DFT results

Ba4SbAsBr2 [I-4m2], fixed Sr4SbAsBr2 cell by PET-OMat-S (machine-learned potential) → shear modulus (Hill average) 16.31 GPa, Young's modulus (Hill average) 43.44 GPa, elastic constant C11 132.8 GPa, elastic constant C12 16.43 GPa, elastic constant C13 13.52 GPa, elastic constant C33 60.98 GPa
Cd4ZnHgS6 [P1] by HSE06 → calculated band gap 1.92 eV
In5HfN6 [C2/m] by PET-OMat-S (machine-learned potential) → bulk modulus 150 GPa
Ga3Al2As2Sb3 [I-4m2] by r2SCAN → volume 26.5 Å³/atom
LiRuPb2O6 [R3] by r2SCAN → density 8.276 g/cm³, mean distance to the nearest neighbour 2.024 Å, lattice constant a 5.570 Å, lattice constant c 13.85 Å, mean distance from the Ru site to its 6 nearest neighbours 1.941 Å
C20H13Br2N [P-1] by r2SCAN+D3(BJ) → volume 11.6 Å³/atom
LuSI [R-3m] by rev-vdW-DF2 → calculated smallest direct gap 2.850 eV
Zn4MnSe4Te [I-4], fixed Cd4MnSe4Te cell by TM → largest spin moment on one atom 4.432 μB